{"formula": "thermal-mode ALD Ir on Ir(100) (precursor: Ir(2,4-pentanedionate)(CO)2, co-reactant: N2H4)", "case": "doses: 10 Pa for 2 s then 100 Pa for 10 s, with 5 s purges, acac: acetylacetonate", "xc": "a mean-field microkinetic model on rev-vdW-DF2 (worse than guessing on published processes)", "remark": "this model missed its lab check; the model has no sink for the precursor's carbon, so any that stays limits growth; no growth of Ir, with solid C favoured; that may be false, as this functional puts deposition too far uphill", "net GPC (Ir, 100 °C) [atoms/nm²]": 0.00, "net GPC (Ir, 200 °C) [atoms/nm²]": 0.053}